atomic iodine adsorbed on the Ir(111) surface at a cyclopentadienyl precoverage of 1.9 nm⁻², 1.61 nm² surface supercell | r²SCAN+rVV10//rev-vdW-DF2 (remark: the same calculation in rev-vdW-DF2 missed its lab check on clean surfaces; the layer has a lower arrangement that the search missed) | E$_{ads}$ (negative if bound) -3.17 eV
amorphous Ga-Zn-O with Ga:Zn = 5:1, Ga atom (bonded to 4 O at 1.82 to 1.87 Å) (the lower in coupling of 2 such), no defects, quench #7 | r²SCAN with semicore states (remark: such values missed their lab check; a learned potential made the glass) | ⁷¹Ga quadrupole coupling constant (C_Q) -12.0 MHz
α-quartz SiO$_{2}$(10$\bar{1}$0) with a vicinal silanol density of 7.6 nm⁻², band of the O-H stretch of hydrogen-bonded OH bonded to Hf and Si (the lower in wavenumber of 2 such; one mode per cell) at the reacting site after the step O-H* + HfCl4 → O-HfCl3* + HCl, 1.3 nm² supercell | r²SCAN+rVV10 (remark: not checked against measurements; the product may have lower forms) | integrated IR absorption intensity per cell, polarised along the surface normal 2.9 km/mol
clean (0001)-oriented α-Al$_{2}$O$_{3}$ surface, surface Al atom (bonded to 5 O; 0.7 Å below the adsorbate-free surface's top heavy atom) beside intact adsorbed SnCl4, at a coverage of 0.73/nm² | PBEsol ΔSCF on r²SCAN+rVV10 geometries (remark: its lab check passed, but had no case like this; partly dissociated, with a bond stretched by over 18%; at best metastable, as a reacted form is lower) | Al 2p3/2 chemical shift referenced to the substrate's own Al 2p3/2 line -0.16 eV
aqueous cleavage of the Si-N bond of Si(NH$_{2}$)(OH)$_{2}$-NHSiH$_{3}$ (a cluster model of silicon nitride) by the HO$_{2}$⁻ anion with its O-O bond intact, 1 M etchant, 3 more waters treated explicitly, associative channel | B3LYP-D4/C-PCM (remark: this method missed its lab check; a deeper minimum may come first, from which it would be higher; ωB97M-V's Si-N barriers are far below those from measured etch rates) | ΔG(lower → upper point) at T = 25 °C using the barrier-determining pair from ωB97M-V 49.4 kJ mol⁻¹
monoclinic HfO2 (P21/c), Lu on Hf's site next to S on O's site, charge 0, spin 1/2, on the O site with 3 Hf at a mean 2.08 Å, about C1 symmetry, nucleus: Hf with 6 O at 2.05 to 2.23 Å and 1 S at 2.44 Å, 2.44 Å from the atom with the most spin | HSE06 (remark: this charge is never the stable one; the isotropic part lacks core polarization) | principal component of A(¹⁷⁷Hf) with the smallest absolute value 3.76 MHz | intermediate-magnitude principal value of the ¹⁷⁷Hf hyperfine tensor 4.49 MHz | principal component of A(¹⁷⁷Hf) with the largest absolute value 12.6 MHz
reaction TiCpCl3* → TiCl3* + (Cp)* on Al-terminated Al3Ti(110) precovered with 17.1 Al per nm², 1.4 nm² surface supercell | RPBE//rev-vdW-DF2 (remark: the barrier may be too high, as the path starts above the reactants' lowest state; DFT didn't follow the whole path) | reaction barrier measured from the adsorbed reactant 1.55 eV | transition-state energy referenced to the vapor-phase reactant 1.59 eV
gas-phase abstraction pathway from Ta(CH$_{3}$)$_{3}$Cl$_{2}$ + H to Ta(CH$_{2}$)(CH$_{3}$)$_{2}$Cl$_{2}$ + H$_{2}$ | transition-state theory with Eckart tunneling on ωB97M-V//ωB97X-D3(BJ) (remark: not checked against measurements) | log₁₀ reaction probability per collision (100 °C, high-pressure limit) -5.1 | log₁₀ reaction probability per collision (200 °C, high-pressure limit) -4.4 | log₁₀ reaction probability per collision (300 °C, high-pressure limit) -3.9 | log₁₀ reaction probability per collision (400 °C, high-pressure limit) -3.5
amorphous In-Zn-O with In:Zn = 1:1, O atom (bonded to 3 In; 3.90 Å from the defect) at interstitial H (charge +1; as a hydroxyl; nearest metals Zn at 2.5 Å, Zn at 2.5 Å, In at 2.7 Å, In at 3.0 Å and In at 3.0 Å) | r²SCAN (remark: such values missed their lab check; a learned potential made the glass) | C_Q(¹⁷O) 3.60 MHz | η$_{Q}$ 0.30
Hf substituting for one Si atom 0.6 Å below the Si-terminated (10$\bar{1}$1) surface of MoSi$_{2}$ in its hexagonal form | rev-vdW-DF2 (remark: this method missed its lab check on pure metals) | substitution energy of Hf for Si relative to bulk Hf and bulk Si -0.17 eV | segregation energy relative to the equivalent site 4.5 Å below the surface (negative if this site is favored) -1.50 eV
Zr(CH3CH(CH2)CH3)Cl3 adsorbed on Al-terminated D023-ZrAl3(110) | rev-vdW-DF2 (remark: this method missed its lab check) | reaction energy to form it from solid zirconium and gaseous CH$_{4}$, HCl and H$_{2}$ -4.02 eV
Al(CH$_{3}$CH(CH$_{2}$)CH$_{3}$)2* + CuCl* → Al(CH$_{3}$CH(CH$_{2}$)CH$_{3}$)2Cl* + Cu* on the Al/Cu-terminated (101) surface of θ-CuAl$_{2}$ | r²SCAN+rVV10//rev-vdW-DF2 (remark: this method puts whole depositions too far uphill) | ΔE$_{rxn}$ (species adsorbed separately) -0.18 eV
the gas-phase dissociation HfF2(NMe2)2⁺ → HfF2(NMe2) + NMe2⁺ (rearranged) | ωB97M-V//ωB97X-D3(BJ) (remark: not checked against measurements) | dissociation energy at 0 K 2.04 eV
near-interface V_Ge for HfO$_{2}$/SiO$_{2}$ on Si$_{0.75}$Ge$_{0.25}$(001) with the in-plane lattice constant of Si, IF 4, lower (001) Si$_{0.75}$Ge$_{0.25}$ face against SiO$_{2}$, depth 4.5 Å in Si$_{0.75}$Ge$_{0.25}$, NN: 1 Ge, 3 Si | HISS (remark: one site in one model; one charge is only metastable; a nearby site is lower; a lower state of another sort isn't counted; not converged with the cell's size; the same calculation in HSE06 missed its lab check) | +2/+1 CTL relative to the Si$_{0.75}$Ge$_{0.25}$ VBM -0.27 eV
diamond cubic Si (Fd-3m), Au on Si's site next to Bi on Si's site, in its lowest form at each charge | HSE06 (remark: the spin is unsure) | hydrostatic strain-induced shift in formation energy for charge state q = 0 at ΔV/V = -1.5% 167 meV | hydrostatic strain-induced shift in formation energy for charge state q = 0 at ΔV/V = +1.5% -164 meV | ΔE$_{f}$ at -2% biaxial strain in the (001) plane, lowest-energy defect orientation, q = 0 103 meV | ΔE$_{f}$ at +2% biaxial strain in the (001) plane, lowest-energy defect orientation, q = 0 -514 meV | change in defect formation energy at -1% strain under uniaxial stress along [110] for charge state 0, most favorable orientation -49 meV | change in defect formation energy at +1% strain under uniaxial stress along [110] for charge state 0, most favorable orientation -144 meV
a-Ta$_{2}$O$_{5}$ (4.7 OH/nm²), Ta atom (in C8H20N2OTa; bonded to 2 N and O, and to O of the surface) of the adsorbed product of the step O-Ta(NtBu)(NEt2)2* + H2O → O-Ta(NtBu)(NEt2)(OH)* + HNEt2 (earlier: Ta(NtBu)(NEt2)3 binds at O-H and loses NEt2 as HNEt2), at a coverage of 0.79/nm² | HSE06 ΔSCF on r²SCAN+rVV10 geometries (remark: its lab check passed, but had no case like this; one small patch, and a learned potential made the glass; the surface is metastable, as it has a lower form; the product may have lower forms; less sure for a transition metal in a compound) | Ta 4f7/2 chemical shift referenced to the substrate's own Ta 4f7/2 line -1.73 eV
amorphous Ga-Zn-O with Ga:Zn = 1:5, Ga atom (bonded to 4 O; 3.69 Å from the defect) at an O vacancy holding two H (charge 0; as two H on metals; the missing O was bonded to 1 Ga and 3 Zn; nearest metals Zn at 1.6 Å, Ga at 2.0 Å, Zn at 2.2 Å, Zn at 2.3 Å and Ga at 3.3 Å) | r²SCAN (remark: such values missed their lab check; a learned potential made the glass) | ⁷¹Ga quadrupole coupling constant (C_Q) 16.3 MHz | η$_{Q}$ 0.23
gaseous Si(NMe2)(OEt), name: (dimethylamido)(ethoxo)silicon | binary-encounter-Bethe (BEB) theory on G0W0 levels//ωB97X-D3(BJ) (remark: not checked against measurements) | electron-impact TICS at 70 eV 19.6 Å² | electron-impact TICS at 100 eV 19.0 Å² | electron-impact TICS at 200 eV 15.0 Å² | electron-impact TICS at 500 eV 8.77 Å² | electron-impact TICS at 1000 eV 5.30 Å²
Ti$_{2}$AlN (P6$_{3}$/mmc), vacancy-mediated Sn diffusion, on the Al sublattice, in a pair with one Al vacancy | RPBE on r²SCAN geometries (remark: the same calculation in r2SCAN missed its lab check) | E$_{a}$ for diffusion at constant c$_{v}$ 0.44 eV
amorphous LaAlO3, reaction Al-O + HF → Al-F + H-O of one molecule with one Al-O bond, at one 1.77 Å bond picked as typical, with the attacked Al bonded to 4 O, and the leaving O to 1 Al and 3 La at angles of 98°, 101° and 139° to the bond | PBE0-D3(BJ) on r²SCAN+rVV10 geometries (remark: a learned potential made the glass; the molecule falls apart with no barrier; the attacked bond doesn't fully break) | calculated E$_{g}$(Γ) of the product cell 6.02 eV
pristine Pd(111), C atom (in CO; bonded to O, and to 3 Pd of the surface) of reacted W(CO)6 (split into C5O5W (on Pd) and CO (on Pd)), at a coverage of 0.95/nm² | r²SCAN+rVV10 (remark: other products may be lower) | length of the C–O bond 1.17 Å | carbon–palladium bond distance to the surface 2.05 Å | vertical distance above the highest heavy atom of the adsorbate-free surface 1.4 Å
interstitial H near the interface of SiO$_{2}$ with Al$_{0.25}$Ga$_{0.75}$N of either polarity, Al$_{0.25}$Ga$_{0.75}$N side of interface 2, 2.6 Å in, N face (000$\bar{1}$) against SiO$_{2}$, bonds to 1 N when q = +1, to 3 Al when q = -1 | HSE06 (remark: one site in one model; its depth differs with its charge; this method missed its lab check) | +1/-1 CTL relative to the Al$_{0.25}$Ga$_{0.75}$N VBM 3.12 eV | (+1/-1) charge transition level below the CBM of Al$_{0.25}$Ga$_{0.75}$N 0.60 eV | ε(+1/-1) − E$_{VBM}$, a-SiO$_{2}$ 4.03 eV | trap level (+1/-1) below E$_{C}$ of a-SiO$_{2}$ 3.44 eV
bond scission in MoCl$_{4}$* yielding MoCl$_{3}$* + Cl* on Si-terminated Mo$_{3}$Si(110) after adsorption of an additional 8.9 Si atoms nm⁻², 1.35 nm² surface supercell | harmonic transition-state theory on r²SCAN+rVV10//rev-vdW-DF2 (remark: the same calculation in rev-vdW-DF2 missed its lab check on clean surfaces' barriers; no saddle was found on the path; may be too fast, as any rise to the separated fragments isn't counted) | log10(k$_{f}$/s⁻¹) at 200 °C 12.5 | log10(k$_{f}$/s⁻¹) at 300 °C 12.8 | log10(k$_{f}$/s⁻¹) at 400 °C 12.9 | log10 of the probability of reaction per surface impingement from the gas at 300 °C 0.0
reaction Ru(EtCp)(dmpd)(g) + 9 CH3OH(g) → Ru(s) + 9 CO(g) + 14 CH4(g), dmpd: 2,4-dimethylpentadienyl | optB88-vdW//rev-vdW-DF2 (remark: this method missed its lab check, putting depositions too far uphill) | reaction energy (electronic) -0.75 eV | Gibbs free energy of reaction at 200 °C and 1 bar partial pressure of each gas -10.84 eV | Gibbs free energy of reaction at 300 °C and 1 bar partial pressure of each gas -12.65 eV | Gibbs free energy of reaction at 400 °C and 1 bar partial pressure of each gas -14.43 eV
W_int inside the layer in free-standing WSi$_{2}$N$_{4}$ monolayer | rev-vdW-DF2 (remark: the same atoms are lower as another defect; such values missed their lab check) | (+/0) CTL above the VBM 0.27 eV | (+/0) CTL below the CBM 1.81 eV | vacuum-referenced (+1/0) charge transition level -5.08 eV | (0/−) CTL above the VBM 1.89 eV | (0/−) CTL below the CBM 0.19 eV | vacuum-referenced (0/-1) charge transition level -3.45 eV
SiBr$_{3}$I/HfSi(210) (Si termination, lattice parameters b < c < a) | detailed balance with unit sticking on r²SCAN+rVV10//rev-vdW-DF2 (remark: the same calculation in rev-vdW-DF2 missed its lab check on binding energies; an adsorbate has partly split; a pose with a barely broken bond is lower; some starts fell apart, so it may be short-lived) | log10 of the desorption rate constant in s⁻¹ at 200 °C -8.2 | log10 of the desorption rate constant in s⁻¹ at 300 °C -4.0 | log10 of the desorption rate constant in s⁻¹ at 400 °C -1.2
the aqueous cleavage of the Ge-Ge bond of Ge(GeH3)3-GeH3 (a cluster model of germanium) by water (helped by NH3), 3 further explicit waters, etchant at 1 mol/L, direct path with no adduct | ωB97M-V/SMD//B3LYP-D4 (remark: this method missed its lab check) | electronic energy of the pre-reaction complex with respect to the separated reactants -33.9 kJ mol⁻¹ | electronic energy of the first transition state relative to the separated reactants (Ge-O forms, Ge-Ge breaks and 2 H transfers) 75.4 kJ/mol | ΔE$_{el}$(INT, bond cleaved, new group on the central atom) vs. separated reactants 69.6 kJ mol⁻¹ | relative electronic energy of TS2 (H transfer, separated reactants as zero) 107.9 kJ mol⁻¹ | product complex (PC) electronic energy relative to infinitely separated reactants 4.6 kJ mol⁻¹
non-crystalline In–Ga–Zn oxide with [In]:[Ga]:[Zn] = 3:2:1, O atom (bonded to 3 In and 1 Ga; 2.90 Å from the defect) at interstitial H (charge +1; as a hydroxyl; nearest metals Ga at 2.5 Å, In at 2.6 Å, Ga at 2.6 Å, In at 2.7 Å and In at 2.8 Å) | r²SCAN (remark: not checked against measurements; a learned potential made the glass; without the cell's charged background, about 0.2 eV higher per unit of positive charge; with the core hole its sign may differ) | initial-state ΔBE(O 1s) vs. the O mean in the defect-free film 0.49 eV | O 1s binding energy shift in the initial-state approximation, relative to the same atom without the defect -0.19 eV
terbium-doped HfO$_{2}$ in the polar Pca2_1 phase, Tb on 18.8% of cation sites with compensating V_O on 4.69% of O sites, zero external stress, one Hf$_{26}$Tb$_{6}$O$_{61}$ SQS supercell, one domain, index 1 for the long axis and 3 for the polar axis, pointing along P relative to fluorite | r²SCAN+rVV10 (remark: not checked against measurements; the polar phase is strongly distorted) | C$_{11}$ 370 GPa | C$_{22}$ 400 GPa | C$_{33}$ 386 GPa | C$_{23}$ 134 GPa | C$_{13}$ 120 GPa | C$_{12}$ 141 GPa
a-In$_{2}$O$_{3}$, O atom (bonded to 3 In; 3.33 Å from the defect) at interstitial H (charge -1; as H on metal; nearest metals In at 1.9 Å, In at 2.8 Å, In at 2.8 Å, In at 3.1 Å and In at 3.5 Å) | LAK on r²SCAN geometries (remark: such values missed their lab check; a learned potential made the glass; usually not the lowest form at this charge) | C_Q(¹⁷O) 3.95 MHz
GaAs (F-43m), (111) surface, 19.6 Å slab, with a stepped cut in a cell of 8.02 × 8.02 Å at 60°, on one of the slab's two faces, for the As atom 0.05 Å below the outermost atom | r²SCAN (remark: may depend on the slab's thickness) | net Bader charge -0.56 e | shortest arsenic-gallium distance 2.398 Å
non-crystalline In–Ga–Zn oxide with [In]:[Ga]:[Zn] = 1:4:1, mean spectrum of 8 random O atoms, quenched sample no. 5, free of defects, convolved with a 1 eV broadening function, energies calibrated on the observed peak of ZnO | r²SCAN with half a core hole (remark: such values missed their lab check; a learned potential made the glass) | oxygen K-edge XAS onset (0.25 Mb cross-section threshold) 532.38 eV | O K-edge absorption centroid position in the 528–548 eV window 538.95 eV | oxygen K-shell absorption peak energy E$_{p}$ (only peak) 535.8 eV